Simulation summary

amorphous In-Ga-Zn oxide (In:Ga:Zn = 1:1:2), In atom (neighbours O at 2.03, 2.05, 2.05 and 2.09 Å; nearest metal In at 3.27 Å; 2.46 Å from the defect) at an O vacancy (charge +2; the missing O was bonded to 2 In and 1 Ga; nearest metals In at 2.2 Å, Ga at 2.5 Å, In at 2.5 Å, Zn at 3.4 Å and In at 3.9 Å) by LAK on r2SCAN geometries (remark: such values missed their lab check, which had only other elements; a learned potential made the glass; includes a lasting rearrangement of the glass) => quadrupole coupling C_Q of ¹¹⁵In 256 MHz, field-gradient asymmetry η 0.50
3C-SiC in F-43m, substitutional Nb on the C site by HSE06 (remark: a further charge may be stable) => highest stable charge 3 e, lowest stable charge 0.00 e
isolated Te⁰–Xe⁰ atom pair, lowest-energy electronic solution found, head-on encounter, energy as ECM by scalar-relativistic LDA (remark: not checked against measurements) => distance of closest approach (at 1000 eV) 0.747 Å, distance of closest approach (at 3000 eV) 0.536 Å
α-cristobalite SiO2(101) surface with 4.9 single silanol groups per nm², C atom (in C8H14HfNO; bonded to 3 H and O) of the adsorbed product of the step O-Hf(C5H5)(NMe2)2* + MeOH → O-Hf(C5H5)(NMe2)(OMe)* + HNMe2 (earlier: HfCp(NMe2)3 binds at O-H and loses NMe2 as HNMe2), surface concentration Γ = 0.61 nm⁻² by r2SCAN+rVV10 (remark: the product may have lower forms) => bond length C-H 1.09 Å, bond length C-O 1.41 Å, height above the adsorbate-free surface's top heavy atom 1.8 Å
gas-phase reaction PCl2(NCO) → PCl2 + NCO by PBE0-D3(BJ) (remark: not checked against measurements) => bond dissociation enthalpy at 298 K 343.2 kJ/mol, reaction entropy at 298 K and 1 bar 157 J/(mol K)
the gas-phase ion-pair formation e⁻ + i-C4H10 → iPr⁺ + CH3⁻ + e⁻, parent molecule: isobutane by ωB97M-V//ωB97X-D3(BJ) (remark: not checked against measurements) => thermochemical threshold energy at 0 K 10.88 eV
amorphous oxide of In and Zn in the atomic ratio 1:3, Zn atom (bonded to 4 O at 1.96 to 2.03 Å), defect-free, melt-quenched sample 1 by LAK on r2SCAN geometries (remark: such values missed their lab check; a learned potential made the glass) => quadrupole coupling C_Q of ⁶⁷Zn 38.1 MHz
polar Pca2₁ HfO2 containing Nd on 6.25% of cation sites together with compensating O-site vacancies on 1.56% of O sites, (111) film, +2% biaxial strain, Hf30Nd2O63 SQS cell, single domain, axis 1 = long axis, axis 3 ∥ P (fluorite reference) by r²SCAN (remark: not checked against measurements) => elastic constant C44 80 GPa, elastic constant C55 48 GPa, elastic constant C66 95 GPa
HfF4(100), reaction HfI3* + F* + HI(g) → HfI4* + HF(g) at a top Hf atom (originally bonded to 6 F), A = 1.52 nm² per surface cell by r2SCAN+rVV10 (remark: not checked against measurements) => reaction energy of the ligand's uptake 1.26 eV
wurtzite AlN with Sr on 12.5% of the cation sites and Ti on 12.5% of the cation sites, stress-free, one quasi-random Al36Sr6Ti6N48 cell, single domain by PBEsol (remark: the same calculation in r2SCAN+rVV10 missed its lab check) => piezoelectric constant d33 8.0 pm/V, piezoelectric constant d31 -3.3 pm/V, piezoelectric constant d15 -4.5 pm/V, piezoelectric constant d33,f of a clamped film (along c) 5.31 pm/V
gas-phase dissociative ionization e⁻ + MoO2(NMe2)2 → MoO2(NMe2) + NMe2⁺ + 2 e⁻ by ωB97M-V//ωB97X-D3(BJ) (remark: not checked against measurements; a ground state's spin is unsure; the ion is taken intact, though it has a lower isomer) => thermochemical threshold energy at 0 K 12.07 eV
gaseous RhCl(PF3), name: chloro(trifluorophosphine)rhodium by ωB97M-V//ωB97X-D3(BJ) (remark: a ground state's spin is unsure) => ground-state spin multiplicity 3